Calculated properties

Formula & Symmetry & Case & Functional & IP [eV] \\
\hline
CdI2-type GeI$_{2}$ & P$\bar{3}$m1 & two-dimensional (2D) nanosheet, 2 ML & r2SCAN+rVV10 & 5.99 \\